Relaxed structures from a DFT study of the gas-phase oxidative addition Ru(acac)2(CO) + CH3CH2I → Ru(C2H5)(acac)2I(CO); acac: acetylacetonate

They can include metastable forms and fragments. Learned potentials proposed many of the starting structures.

A free molecule (13 C, 19 H, 1 I, 5 O and 1 Ru atoms, singlet), relaxed in ωB97X-D3(BJ):
39
pbc="F F F"
Ru 0.287 0.925 0.562
C -0.829 0.506 2.444
H -1.165 1.378 3.02
H -1.69 0.151 1.872
C -0.219 -0.574 3.316
H -0.979 -0.942 4.026
H 0.633 -0.205 3.908
H 0.124 -1.431 2.719
C -0.964 -3.126 -0.307
H -1.511 -2.862 -1.225
H -1.71 -3.261 0.491
H -0.419 -4.066 -0.461
C -0.05 -1.982 0.061
O -0.659 -0.876 0.244
C 1.324 -2.21 0.183
H 1.679 -3.222 -0.008
C 2.29 -1.254 0.565
C 3.734 -1.677 0.688
H 4.105 -1.405 1.687
H 3.874 -2.752 0.519
H 4.327 -1.109 -0.046
O 2.081 -0.035 0.833
C 0.433 0.622 -3.734
H -0.299 0.834 -4.523
H 1.341 1.221 -3.909
H 0.727 -0.438 -3.768
C -0.088 0.95 -2.357
O 0.67 0.562 -1.41
C -1.302 1.638 -2.224
H -1.822 1.899 -3.146
C -1.925 2.02 -1.02
C -3.239 2.76 -1.078
H -3.654 2.803 -2.094
H -3.959 2.277 -0.401
H -3.076 3.785 -0.711
O -1.496 1.82 0.158
C 0.788 1.781 2.131
O 1.238 2.239 3.082
I 1.401 3.253 -0.088

The reactants' complex (13 C, 19 H, 1 I, 5 O and 1 Ru atoms, singlet), relaxed in ωB97X-D3(BJ):
39
pbc="F F F"
Ru 1.129 0.396 -0.113
C -1.648 -2.964 -0.132
H -2.38 -2.525 0.564
H -1.527 -4.032 0.09
H -2.054 -2.847 -1.149
C -0.351 -2.193 -0.026
O -0.452 -0.95 -0.267
C 0.826 -2.883 0.31
H 0.732 -3.955 0.486
C 2.12 -2.334 0.44
C 3.265 -3.253 0.806
H 4.05 -3.171 0.039
H 2.953 -4.301 0.901
H 3.701 -2.913 1.757
O 2.455 -1.124 0.278
C -2.114 3.241 -0.139
H -1.601 4.089 -0.619
H -2.772 3.618 0.654
H -2.721 2.743 -0.91
C -1.078 2.267 0.378
O -0.311 1.799 -0.519
C -1.049 1.968 1.752
H -1.787 2.472 2.376
C -0.184 1.068 2.404
C -0.329 0.86 3.894
H -1.144 1.456 4.326
H 0.619 1.125 4.387
H -0.511 -0.208 4.089
O 0.74 0.381 1.873
C 2.451 1.672 0.05
O 3.262 2.478 0.158
C -0.808 1.736 -3.797
H -0.197 2.009 -4.671
H -0.61 2.45 -2.986
H -1.87 1.821 -4.084
C -0.527 0.32 -3.334
H -0.682 -0.43 -4.119
H -1.091 0.041 -2.435
I 1.496 0.071 -2.714
